Calculated properties

HSE06 gives Li₂SnS₂Se (space group Cmc2₁, No. 36) a conduction-band effective mass of 0.46 mₑ. rev-vdW-DF2 gives Nb_W (next to 10 Si) in TaW₃GeSi₇ (space group P4mm, No. 99) (16.7% Nb) an average DOS within approximately ±0.4 eV of the Fermi level of 0.232 states/eV per atom.